Simulation summary

PBEsol on HSE06 geometries gives the Sn_Ga–Fe_Ga pair in GaN (gallium mononitride) (charge 0, spin 2, about Cs symmetry, nucleus: Ga with 4 N at 1.92 to 1.96 Å, 3.26 Å from the atom with the most spin, mean of 2 alike) a ⁶⁹Ga quadrupole coupling constant of 5.89 MHz and a site spin magnetisation (Voronoi-cell integration) of 0.006 electrons.